Relaxed structures from a DFT study of the aqueous cleavage of the Ge-O bond of GeH2(SiH3)-OH (a cluster model of SiGe) by F⁻; 3 further explicit waters

They can include metastable forms and fragments. Learned potentials proposed many of the starting structures.

The reactants' complex (1 F, 1 Ge, 12 H, 4 O and 1 Si atoms, charge -1, singlet), relaxed in B3LYP-D4 in a continuum of water:
19
pbc="F F F"
Si 0.649 1.731 0.975
Ge 2.088 -0.007 0.164
O 1.154 -1.568 0.024
F -0.849 -1.275 -1.584
O -0.698 -1.809 2.104
O -2.536 -0.674 0.28
O -0.297 0.889 -2.912
H -0.541 1.865 0.096
H 0.198 1.43 2.357
H 1.386 3.023 0.982
H 2.68 0.313 -1.227
H 3.22 -0.358 1.149
H 0.401 -1.474 -0.631
H 0.048 -1.787 1.462
H -1.908 -0.876 -0.473
H -1.427 -1.4 1.588
H -2.534 0.292 0.354
H -0.518 1.619 -2.316
H -0.515 0.066 -2.392

The products' complex (1 F, 1 Ge, 12 H, 4 O and 1 Si atoms, charge -1, singlet), relaxed in B3LYP-D4 in a continuum of water:
19
pbc="F F F"
Si -2.298 0.338 0.943
Ge -1.031 2.204 1.751
O 1.622 -0.727 1.089
F 0.645 2.017 1.032
O 0.541 1.203 -1.778
O 2.184 -2.93 -2.544
O 0.574 -1.368 -1.234
H -1.655 -0.922 1.38
H -3.656 0.445 1.533
H -2.383 0.396 -0.535
H -1.448 3.589 1.231
H -0.731 2.223 3.258
H 1.389 0.212 1.177
H 0.616 1.607 -0.898
H 0.522 0.208 -1.588
H 2.681 -3.416 -1.871
H 1.539 -2.339 -2.018
H -0.312 -1.743 -1.134
H 1.2 -0.999 0.209

An intermediate (1 F, 1 Ge, 12 H, 4 O and 1 Si atoms, charge -1, singlet), relaxed in B3LYP-D4 in a continuum of water:
19
pbc="F F F"
Si -1.341 -1.439 0.139
Ge -0.215 -0.156 -1.526
O -1.327 1.442 -1.565
F 1.174 -1.862 -1.362
O 1.314 0.995 2.055
O 2.576 -1.125 0.674
O -0.906 2.342 0.922
H -0.476 -1.662 1.325
H -1.718 -2.766 -0.418
H -2.59 -0.773 0.602
H 1.039 0.668 -1.208
H -0.381 -0.58 -2.997
H -2.257 1.227 -1.732
H 1.673 0.272 1.495
H 0.561 1.389 1.562
H 2.048 -1.456 -0.111
H 2.603 -1.871 1.291
H -0.665 3.279 0.873
H -1.112 2.077 -0.019
